Calculated properties

According to r2SCAN+rVV10//rev-vdW-DF2, the decomposition of surface-bound CH₃CH to surface-bound CH₃ and CH on aluminum-terminated NiAl(100) (remark: the same calculation in rev-vdW-DF2 missed its lab check) has an activation barrier from the adsorbed reactant of 2.02 eV.
According to r2SCAN+rVV10//rev-vdW-DF2, the reaction cyclo[CH(CH3)CH2N(CH3)2SiO]* → SiN(CH2CH(CH3)(O))(CH3)2* on Ni(111) (remark: the same calculation in rev-vdW-DF2 missed its lab check) has an activation barrier from the adsorbed reactant of 1.17 eV.